{"compound": "amorphous gallium zinc oxide with an atomic Ga:Zn ratio of 2:1", "system": "H atom (of a hydroxyl; nearest O at 0.979 and 1.99 Å; its O has Ga at 1.89 Å (which has 4 O), Ga at 2.14 Å (5 O)) at interstitial H (charge +1; as a hydroxyl; nearest metals Ga at 2.3 Å, Ga at 2.6 Å, Ga at 2.7 Å, Ga at 3.1 Å and Ga at 3.3 Å)", "method": "HSE06 on r2SCAN geometries", "remark": "such values missed their lab check, which had only other elements; a learned potential made the glass; includes a lasting rearrangement of the glass", "quadrupole coupling C_Q of ²H [MHz]": 0.257, "field-gradient asymmetry η": 0.09}
{"compound": "amorphous In-Ga-Zn oxide (In:Ga:Zn = 1:4:1)", "system": "H atom (neighbours Ga at 1.60 Å (which has 4 O); nearest O at 2.68 and 2.69 Å) at an O vacancy holding one H (charge +1; as H on metal; the missing O was bonded to 2 Ga; nearest metals Ga at 1.8 Å, Ga at 2.4 Å, Zn at 2.7 Å, Ga at 2.9 Å and Zn at 3.0 Å)", "method": "HSE06 on r2SCAN geometries", "remark": "such values missed their lab check, which had only other elements; a learned potential made the glass", "quadrupole coupling C_Q of ²H [MHz]": 0.067, "field-gradient asymmetry η": 0.08}
{"compound": "amorphous phase of In-Ga-Zn-O with 2:1:3 cation stoichiometry", "system": "H atom (neighbours In at 1.74 Å (which has 4 O); nearest O at 2.39 and 2.64 Å) at an O vacancy holding two H (charge 0; as two H on metals; the missing O was bonded to 4 In; nearest metals In at 2.2 Å, In at 2.3 Å, In at 2.4 Å, In at 2.8 Å and Zn at 3.0 Å)", "method": "HSE06 on r2SCAN geometries", "remark": "such values missed their lab check, which had only other elements; a learned potential made the glass", "quadrupole coupling C_Q of ²H [MHz]": 0.057, "field-gradient asymmetry η": 0.02}
{"compound": "amorphous gallium zinc oxide with an atomic Ga:Zn ratio of 5:1", "system": "H atom (neighbours Ga at 1.55 Å (which has 4 O); nearest O at 2.67 and 2.69 Å) at interstitial H (charge -1; as H on metal; nearest metals Ga at 1.6 Å, Ga at 2.7 Å, Ga at 3.2 Å, Ga at 3.2 Å and Zn at 3.4 Å)", "method": "HSE06 on r2SCAN geometries", "remark": "such values missed their lab check, which had only other elements; a learned potential made the glass; usually not the lowest form at this charge; includes a lasting rearrangement of the glass", "quadrupole coupling C_Q of ²H [MHz]": 0.077, "field-gradient asymmetry η": 0.07}